DFT results

* BaTi5N6 in P4/nmm: r²SCAN E_form -1.73 eV per atom
* ScMg3P3 in R3m: HSE06 magnetic moment 0.00 Bohr magnetons per atom
* AlTiNbO6 in P42nm: HSE06 calculated Eg 3.58 eV
* Nb4SiBi2 in I4/mcm: r2SCAN+rVV10 atomic volume 19.8 Å^3/atom